With HSE06 hybrid DFT, we obtain for the radium chromium sulfide RaCrS₂ (P4/nmm) (+1.5% biaxial strain in the (001) plane) a total magnetic moment per atom of 1.00 μB per atom.
Calculations on Cu₂ZnSnS₃Se (Cc) with MACE-MPA-0 (machine-learned potential) yield a mean atomic volume of 21.2 Å³/atom.
Calculations on C₁₀H₈As₃O₆Nb (C2) with r²SCAN+D3(BJ) (remark: doubtful) yield a hole effective mass mh* harmonically averaged over directions of 6.552 m₀.
Calculations on the strontium nickel oxide SrNiO₂ (Cmcm) with DFT (PBEsol) yield a formation energy per atom of -1.69 eV/atom.
Calculations on C₆Cl₂N₂S₄ (P2₁/c) (+1.2% biaxial strain in the (001) plane) with r²SCAN+D3(BJ) yield an electron effective mass of 1.55 m₀.
With HISS, we obtain for 1T-SiTe2 (P-3m1) (-3% uniaxial strain along [11-20]) (remark: doubtful: the k-mesh, or the interpolation on it, may be too coarse) a DOS within ~0.2 eV of EF of 0.275 states/eV per atom and an avg. Fermi velocity vF of 5.951 10⁵ m/s.
With HSE06 hybrid DFT, we obtain for Y₂TeS (R3̄m) a mean atomic volume of 24.8 Å³/atom.
With SevenNet-0 (machine-learned potential), we obtain for YZrNO₂ (I2₁2₁2₁) a mean atomic volume of 13.7 Å³/atom.